DFT results

Within r²SCAN, a regular O atom (as a self-trapping site) near the interface of SiO2 on the polar faces of 4H-SiC (0.9 Å into the amorphous SiO2 from interface 1, the Si face, (0001), of 4H-SiC against SiO2, at a site bonded to 2 Si) (remark: one site in one model; shallow levels aren't counted) is found to have a stable charge across the gap of 4H-SiC of 0.00 e.